splitting of chemisorbed AlH₂F into adsorbed AlHF and a hydrogen adatom on Al-terminated RuAl(100) was studied in rev-vdW-DF2, where its Al-H distance in the transition state (breaking bond) equals 3.70 Å, its magnitude of the transition state's imaginary frequency (rigid slab) equals 263 cm-1, its net Bader charge on the adsorbate in the transition state equals -0.52 e and its zero-point correction to the forward barrier equals -0.09 eV.
Within rev-vdW-DF2, the reaction AlHI* → AlI* + H* on Al-terminated θ-CuAl2(001) is found to have a Al-H distance in the transition state (breaking bond) of 2.72 Å, a magnitude of the transition state's imaginary frequency (rigid slab) of 77 cm-1, a net Bader charge on the adsorbate in the transition state of -0.84 e and a zero-point correction to the forward barrier of -0.04 eV.
the reaction AlHF* → AlF* + H* on Al/Ir-terminated IrAl(110) was studied in rev-vdW-DF2, where its Al-H distance in the transition state (breaking bond) equals 2.91 Å, its magnitude of the transition state's imaginary frequency (rigid slab) equals 379 cm-1, its net Bader charge on the adsorbate in the transition state equals 1.03 e and its zero-point correction to the forward barrier equals -0.06 eV.
splitting of chemisorbed AlH(CH₃) into adsorbed Al(CH₃) and a hydrogen adatom on Al-terminated Al₃Ta(110) was studied in rev-vdW-DF2, where its Al-H distance in the transition state (breaking bond) equals 2.23 Å, its magnitude of the transition state's imaginary frequency (rigid slab) equals 138 cm-1, its net Bader charge on the adsorbate in the transition state equals -0.47 e and its zero-point correction to the forward barrier equals -0.08 eV.